Simulation summary

The (10-10) surface of RbAgF2 in R-3m (4.7 Å film) was studied in r²SCAN, where its calculated minimum direct energy gap equals 2.450 eV. K at the Sr position (K_Sr) in Ca2 Cu2 Sr1 in P4/mbm, no. 127 (1 out of 6) was studied in HSE06, where its DOS near EF (about ±0.4 eV) equals 0.578 states/eV per atom. Fe1 Ni5 Pd2 in I4/mmm, no. 139 was studied in HSE12s (remark: doubtful: the cells may be in different spin or electronic states, so their differences needn't come from the stated change), where its largest local magnetic moment (spin contribution) equals 3.696 μ_B. MnIr3Al2 in P-3m1 was studied in PBEsol+DMFT, where its highest long-lived on-site d-electron moment in the paramagnetic (PM) phase equals 3.709 μ_B and its largest equal-time local magnetic moment of any d shell equals 3.850 μ_B. the C1 Nb1 V2(010) surface in Cmcm, no. 63 (t_film = 8.8 Å) was studied in optB88-vdW, where its vacuum work function equals 4.1 eV. Within r2SCAN+D3(BJ), a 2D form of Mg1 O8 Sn7 in Amm2, no. 38 (layer count 1) is found to have a calculated band gap of 3.0 eV. Within GAM, spinel nickel germanate is found to have a largest local magnetic moment (spin contribution) of 1.530 μ_B. Experimentally, Ni2GeO4 (Fd-3m) has an ordered moment of 2.2 μB (cubic, for Ni, 4.2 K). Cl at the Se position (Cl_Se) in S2 Sb4 Se1 Te3 in P1, no. 1 (1 out of 4) was studied in HSE06+D3(BJ), where its calculated max. energy gap near EF equals 0.659 eV and its calculated ε(lowest unoccupied) − ε(highest occupied) equals 0.000 eV.